Simulation summary

compound, functional, remark, electronic dielectric constant, static dielectric constant
"BSiON glass (21.2 at.% B, 18.8 at.% Si, 40.8 at.% O and 19.2 at.% N)", r2SCAN+rVV10, a learned potential made the glass; the cells have voids, 2.49, 4.21
"Ge-Te-Si glass (38 at.% Te and 19 at.% Si, balance Ge)", r2SCAN+rVV10, a learned potential made the glass, 16.3, 25.2
"aluminum zirconium silicon oxide glass (Zr/(Al+Zr+Si) = 0.24, Si/(Al+Zr+Si) = 0.11)", r2SCAN+rVV10, a learned potential made the glass, 3.19, 11.5
HZO glass (Hf:Zr = 55:45), r2SCAN+rVV10, a learned potential made the glass, 4.53, 21.2
"Se-P-Ge-As glass (12 at.% P, 11 at.% Ge and 9 at.% As, balance Se)", r2SCAN+rVV10, a learned potential made the glass, 7.33, 13.1
amorphous In88Si6Sn6 oxide, r2SCAN+rVV10, a learned potential made the glass, 4.32, 15.2
tantalum hafnium oxide glass (Ta0.95Hf0.05O2.475), r2SCAN+rVV10, a learned potential made the glass, 4.31, 19.9
"tin gallium zinc oxide glass (Ga/(Sn+Ga+Zn) = 0.22, Zn/(Sn+Ga+Zn) = 0.15)", r2SCAN+rVV10, a learned potential made the glass, 4.18, 15.7
"B0.742N0.258:H glass (38 at.% H, 1.966 g/cm3)", r2SCAN+rVV10, a learned potential made the glass, 5.05, 7.30
"S-As glass (21 at.% As, balance S)", r2SCAN+rVV10, a learned potential made the glass, 5.26, 6.30
"HfON glass (36.6 at.% Hf, 43.7 at.% O and 19.7 at.% N)", r2SCAN+rVV10, a learned potential made the glass, 5.39, 23.3
amorphous Bi53Pb33Ta14 oxide, r2SCAN+rVV10, a learned potential made the glass, 5.00, 25.8
"AlBaON glass (27.7 at.% Al, 17.7 at.% Ba, 45.3 at.% O and 9.3 at.% N)", r2SCAN+rVV10, a learned potential made the glass, 3.30, 12.8
Al-Y-O glass (cation ratio Al:Y = 69:31), r2SCAN+rVV10, a learned potential made the glass, 3.14, 12.5
amorphous Ta52Ge26Ti22 oxide, r2SCAN+rVV10, a learned potential made the glass, 4.15, 17.1
Al2TiO5 glass, r2SCAN+rVV10, a learned potential made the glass, 3.70, 14.6
amorphous Si50Te50 oxide, r2SCAN+rVV10, a learned potential made the glass, 3.33, 11.8
"boron magnesium silicon calcium oxide glass (Mg/(B+Mg+Si+Ca) = 0.26, Si/(B+Mg+Si+Ca) = 0.13, Ca/(B+Mg+Si+Ca) = 0.1)", r2SCAN+rVV10, a learned potential made the glass, 2.49, 6.48
"S-As-Se glass (39 at.% As and 21 at.% Se, balance S)", r2SCAN+rVV10, a learned potential made the glass, 6.83, 9.53
silicon zinc oxide glass (Si0.95Zn0.05O1.95), r2SCAN+rVV10, a learned potential made the glass, 2.16, 3.97
titanium niobium oxide glass (Nb/(Ti+Nb) = 0.32), r2SCAN+rVV10, a learned potential made the glass, 5.27, 29.6
silicon magnesium oxide glass (Mg/(Si+Mg) = 0.42), r2SCAN+rVV10, a learned potential made the glass, 2.50, 6.56
amorphous Ta56Pb29Ti8Ge7 oxide, r2SCAN+rVV10, a learned potential made the glass, 4.31, 22.0
"titanium niobium lanthanum oxide glass (Nb/(Ti+Nb+La) = 0.32, La/(Ti+Nb+La) = 0.18)", r2SCAN+rVV10, a learned potential made the glass, 4.82, 25.5